LDA run on Y3Rh2Au3, (10-10) film, about 12 Å thick (on the ordered crystal's own axes) finished: WF = 3.72 eV
PBEsol run on MgLaCu [P-62m], (10-10) surface, 19.8 Å film finished: WF = 2.93 eV
HSE06 run on hexagonal Hf2As(10-10) surface [P-62m, #189], d_slab = 18.7 Å finished: WF = 3.96 eV
r2SCAN run on Hf2NbTe6, neutral Te vacancy (next to 3 Hf) in a sheet, 27-atom cell finished: WF = 4.84 eV